- tetragonal Cu4CrTeBr6 (space group I-4m2, No. 119): r²SCAN+U net moment 0.3 μB/atom
- tetragonal Ho2Th2SiSe3 (space group P4/mmm, No. 123): r2SCAN energy of formation -1.6 eV/atom
- orthorhombic cesium magnesium iron telluride CsMgFeTe3 (space group Cmcm, No. 63): r2SCAN largest atomic moment 3.51 μB, magnetisation 0.00 T, lead of parallel spins over the best other order -222 meV per magnetic atom
- TmCoNi3B4 (space group Pmm2), no spin: PBE density 8.44 g/cm³, states at Fermi level 0.54 per eV per atom
- tetragonal barium lanthanum iron oxide BaLa2Fe2O7 (space group I4/mmm, No. 139): r²SCAN+rVV10 net moment 0.0 μB/atom
- hexagonal Lu-Mg-Cu compound LuMgCu (space group P-62m, No. 189), spin-restricted: r2SCAN volume 20 Å³/atom
- triclinic calcium tungsten molybdenum oxide Ca6WMoO12 (space group P-1, No. 2): r2SCAN energy of formation -3.0 eV/atom
- rhombohedral nickel tungsten oxide Ni5W2O12 (space group R-3, No. 148): r²SCAN+U density 7.19 g/cm³, energy above competing phases 70 meV/atom, states at Fermi level 0.16 per eV per atom
- tetragonal Rb-Na-Au compound RbNaAu (space group P4/nmm, No. 129): r2SCAN volume 34 Å³/atom
- hexagonal thulium iridium boride TmIr2B (space group P6222, No. 180): PBE energy of formation -0.7 eV/atom
- cubic GeH4 (space group I-43m, No. 217): r²SCAN+D4 density 1.73 g/cm³, energy above competing phases 106 meV/atom
- Li11Mn5SbO18 (space group Fdd2), metal: Li, role: cathode: r²SCAN+U mean voltage with Li down to 1.5 V 1.87 V, capacity for Li down to 1.5 V 176 mAh/g, change of volume with Li down to 1.5 V 17 %